an extra Mg atom in amorphous W36Si14N50, relaxed from the largest voids, mean over sites
functional: RPBE on r2SCAN geometries
remark: the same calculation in r2SCAN missed its lab check; a learned potential made the glass; other atoms move most in some hops; some hops don't start from their lowest state; single hops understate the barrier to diffusion
minimum single-hop barrier: 1.07 eV
E_sol at the saddle point of the easiest hop, referenced to bulk Mg: -0.09 eV

TS1 for Si-O hydrolysis of Si(OH)3-OSi(OH)2F (SiO2 cluster model) in water, 3 further explicit waters, in pure water, associative path; at this point: Si-O forms
functional: ωB97M-V/SMD//B3LYP-D4
Si-O Wiberg bond order (bond to the leaving group): 0.68
q_IAO(central Si): 1.91 e
partial charge on the leaving oxygen from intrinsic atomic orbital analysis: -1.02 e
Wiberg bond index of the forming Si–O bond: 0.23

InGaZnO4 (R3m) containing 1.4×10²¹ cm⁻³ of P_Zn defects (11.1% of Zn sites), crystal with Ga and Zn in separate layers, periodic array of neutral dopants, at the undoped r2SCAN lattice, site symmetry m, no spin-orbit coupling
functional: DFT-r2SCAN
remark: not checked against measurements; the host is distorted throughout the cell; another form is close in energy, and other methods may prefer it; the valence band edge is ill-defined
shift caused by doping in the lowest of the levels split from the top of the valence band: -0.258 eV
lowest-sublevel spectral weight of the split valence band edge Ev: 17 %
shift caused by doping in the second lowest of the levels split from the top of the valence band: 0.024 eV
spectral weight (SW) of the second lowest of the levels split from the top of the valence band: 21 %
energy shift with doping of the third-lowest level split from the valence band edge: 0.196 eV
SW of the third-lowest valence-band-edge sublevel: 15 %

amorphous HfO2 with 6.7 OH per nm², band of the bend of OH bonded to two Hf (the highest in wavenumber of 6 such; one mode per cell) at the reacting site before the step O-H* + O-HfCl3* → (O)2HfCl2* + HCl (earlier: HfCl4 binds at O-H and loses Cl as HCl), 1.2 nm² cell
functional: DFT-PBEsol
remark: such values missed their lab check in r2SCAN+rVV10; one small patch, and a learned potential made the glass
harmonic frequency: 1299 cm^-1

polar orthorhombic (Pca21) HfO2 with Be on 3.12% of the cation sites and compensating vacancies on 1.56% of the O sites, clamped to the polar phase's (001) plane at -2% biaxial strain, in its own lowest orientation, one quasi-random Hf31BeO63 cell
functional: r2SCAN+rVV10
remark: not checked against measurements
shortest cell edge in the pseudocubic setting: 4.932 angstrom
middle pseudocubic lattice parameter: 5.127 angstrom
maximum pseudocubic lattice parameter: 5.245 angstrom

non-crystalline In–Ga–Zn oxide with [In]:[Ga]:[Zn] = 2:1:1, O atom (neighbours Ga at 1.83 Å (which has 4 O), Zn at 2.04 Å (4 O), In at 2.13 Å (5 O), Zn at 2.32 Å (4 O); 2.01 Å from the defect) at an O vacancy (charge +2; the missing O was bonded to 1 In, 1 Ga and 2 Zn; nearest metals Zn at 1.9 Å, In at 2.4 Å, Zn at 2.8 Å, Ga at 2.8 Å and Ga at 3.6 Å)
functional: LAK with a full core hole on r2SCAN geometries
remark: such values missed their lab check; a learned potential made the glass; includes a lasting rearrangement of the glass
O K-edge onset energy relative to that of the same atom in the defect-free cell: 0.62 eV
O K-edge XAS centroid shift vs. the same atom in the defect-free structure: -0.41 eV

amorphous InGaZnO4 with 6.9 OH per nm², band of the C-C stretch of CH3 bonded to C (one mode per cell) at the reacting site before the step O-H* + O-ZnEt* → (O)2Zn* + C2H6 (earlier: ZnEt2 binds at O-H and loses Et as C2H6), 1.2 nm² cell
functional: DFT-PBEsol
remark: one small patch, and a learned potential made the glass
mean bond length ⟨r⟩ of the stretching bonds: 1.527 angstrom

shorted MIM capacitor with a wurtzite Al0.67Sc0.33N(0001) dielectric and Mo(110) electrodes, 8 cation planes thick, ordered alloy with zigzag chains of the rarer cation, bcc Mo strained to fit the film, abrupt single-domain model, polarized from bottom to top, with one N vacancy in the layer of cation plane 5 from the bottom, one per 83 Å², neutral cell
functional: LDA on r2SCAN+rVV10 geometries
remark: not checked against measurements
uncorrected vacancy formation energy referenced to N2 at 0 K: 4.75 eV

the first intermediate in the aqueous cleavage of the Si-O bond of SiF3-OSiH3 (a cluster model of SiO2) by water, 4 further explicit waters, in pure water, associative path; at this point: adduct
functional: B3LYP-D4/C-PCM
silicon–oxygen separation along the bond to the leaving group: 1.657 angstrom

Nb4N3 in I4/mmm, Au incorporated on the N sublattice, most stable of the symmetry-inequivalent sites
functional: optB86b-vdW on r2SCAN geometries
remark: not checked against measurements
E_sol(Au) vs. bulk Au and N2: 7.92 eV

reaction (CH3)3CNH2* → CH3C(CH2)(CH3)NH2* + H* on Ir(111) precovered with 1.9 hfac per nm², 1.61 nm² cell, hfac: hexafluoroacetylacetonate
functional: harmonic transition-state theory on RPBE//rev-vdW-DF2
remark: may be too fast, as any rise to the separated fragments isn't counted; the reactant is unbound in this method, so this means little
lg(k_fwd/s⁻¹) at 200 °C: 4.7
lg(k_fwd/s⁻¹) at 300 °C: 6.0
lg(k_fwd/s⁻¹) at 400 °C: 7.0

a rearranged form of α-cristobalite SiO2(101) with NH2, after adsorbing 3.7 HCl per nm², 1.63 nm² cell
functional: r2SCAN+rVV10
remark: the surface is metastable, as it has a lower form
Ev of the slab's upper half relative to E_vac: -6.69 eV
lowest empty level of the top half of the slab, measured from vacuum: -1.75 eV

a shorted capacitor of wurtzite Ga0.67Sc0.33N (0001) between Cu(111) electrodes, 8 cation planes thick, ordered alloy with zigzag chains of the rarer cation, fcc Cu strained to fit the film, abrupt single-domain model
functional: PBEsol on r2SCAN+rVV10 geometries
remark: not checked against measurements
out-of-plane electric field in the film (negative when opposite to the polarization): 0.0 MV/cm

(111)-oriented TiN with one NH on every N site of the next growth layer, surface Ti atom (bonded to 3 N, and to 2 O of the adsorbate; 0.8 Å above the adsorbate-free surface's top heavy atom) beside intact adsorbed O2, coverage 1.08 per nm²
functional: RPBE ΔSCF on r2SCAN+rVV10 geometries
remark: its lab check passed, but had no case like this; an idealized termination; its calibration, in a metal, may not carry over; a bond of the surface opens
Ti 2p3/2 BE (vs. EF, one-point calibration to experiment): 455.50 eV

4H-SiC(11-20), clean before adsorbing 3.7 Br nm⁻², reaction Br(g) → Br(surface), 1.07 nm² cell
functional: HSE06//r2SCAN+rVV10
remark: r2SCAN+rVV10 missed its lab check on metals
mean energy of reaction for building up this coverage from zero: -2.78 eV

Rh(111) + 12.1 Cl/nm² (adsorbed on the bare surface), 0.75 nm² cell
functional: r2SCAN+rVV10
remark: a rebuilt layer, which a real surface needn't reach; r2SCAN+rVV10's magnetism here may be an artefact
back-bond scission count per cell: 9

alpha-MoTe2, Ga(Mo) center
functional: DD-RSH-CAM
remark: this charge state isn't settled
closest gallium–tellurium distance, charge state -2: 2.74 angstrom
Ga displacement from the ideal lattice site, charge state -2: 0.12 angstrom

zinc-blende ZnSe, P(Se) center, in its lowest form at each charge
functional: DFT-r2SCAN
remark: not checked against measurements
one third of the trace of the isotropic elastic dipole tensor, Tr(P)/3, in the -1 charge state with the Fermi energy at the valence-band edge (positive if the defect expands the lattice): -2.3 eV

O vacancy with added H and OH near the interface of amorphous SiO2 on monolayer MoS2, 1.8 Å into the amorphous SiO2 from interface 1
functional: r2SCAN+rVV10
remark: one site in one model; a lower structure may be missing; not checked against measurements
binding energy (positive if bound) relative to a free H atom and a free OH radical (charge 0 before and after): 8.26 eV
binding energy (positive if bound) relative to a free H atom and a free OH radical (Fermi level at mid-gap of monolayer MoS2): 8.26 eV
binding energy (positive if bound) relative to a free H atom and a free OH radical (Fermi level at the CBM of monolayer MoS2): 8.26 eV

0.25 ML O(hcp)/Ru(0001)-(2×2), C atom (in C2H5Zn; bonded to 2 H, C and Zn) of reacted ZnEt2 (split into C2H5Zn (on Ru) and C2H5 (on Ru)), coverage 0.57 per nm²
functional: r2SCAN ΔSCF on r2SCAN+rVV10 geometries
remark: not checked against measurements; other products may be lower
core-level C 1s binding-energy shift (relative to C bonded to 2 H, C and Zn in gaseous ZnEt2, after adding the adsorbate-free surface's work function): -1.17 eV
initial-state part of the C 1s shift (relative to C bonded to 2 H, C and Zn in gaseous ZnEt2, after adding the adsorbate-free surface's work function): 0.98 eV
final-state (screening) part of the C 1s shift (relative to C bonded to 2 H, C and Zn in gaseous ZnEt2, after adding the adsorbate-free surface's work function): -2.15 eV

cubic Y2O3 in No. 206, Ge(Y)–N(O) center, charge +3, C1 symmetry, local vibrational mode: the 2nd highest of 2, mainly a stretch of Ge-N
functional: RPBE at r2SCAN's lattice
remark: its lab check passed, but had no case like this; may lie within the host's longitudinal optical band
harmonic vibrational frequency: 618 cm^-1

OH/H2O (3:1) on GaN(0001), one ligand per top Ga atom, recoil ejection of N from the surface, kick along the outward normal to the N atom, which has 4 N-Ga bonds to the surface and lies 2.95 Å below the highest atom, 1.05 nm² cell at 0 K
functional: RPBE on r2SCAN geometries
remark: not checked against measurements
ΔE for removal of neutral N to infinity (all atoms frozen): 8.16 eV

non-crystalline In–Ga–Zn oxide with [In]:[Ga]:[Zn] = 1:4:1, O atom (bonded to 1 In and 2 Ga at 1.87 to 2.13 Å), defect-free, quenched sample 5
functional: LAK on r2SCAN geometries
remark: such values missed their lab check; a learned potential made the glass
¹⁷O QCC (C_Q): 5.53 MHz

NH3* → NH2* + H* on Mo(321) precovered with 14.4 NH/nm², 1.11 nm² cell
functional: RPBE//rev-vdW-DF2
remark: not checked against measurements; the search may have missed a lower arrangement of the layer
ΔE_rxn (species adsorbed separately): -1.20 eV